Computed values

Cs2SbH (#62) by r²SCAN+rVV10 → energy above the hull (EAH) 4 meV/atom, atomisation energy per atom 2.13 eV atom⁻¹, crystallographic density Dx 3.45 g/cm^3, DFT+SOC formation energy -0.462 eV atom⁻¹